Computed values

Calculations on LiTlZrF6 (P312) (-1.5% biaxial strain in the (0001) plane) with DFT-HSE06 yield a theoretical minimum direct band gap of 6.802 eV.
With PET-MAD-S 1.6 (machine-learned potential), we obtain for YScAl₂N₄ (P2/m) (+3.6% biaxial strain in (001), no Poisson relaxation) a total energy per atom referenced to zero strain of 43.34 meV/atom and an avg. in-plane stress (+ = tension) of 16.89 GPa.